Calculated properties

* C14H10ClN3S2 [#4]: r²SCAN+rVV10 electric field gradient (EFG) V_zz at chlorine nuclei 34.8 ×10²¹ V/m², η_Q(Cl) 0.11, absolute value of the nuclear quadrupole coupling constant of chlorine 68.7 MHz, highest Cl NQR frequency 34.4 MHz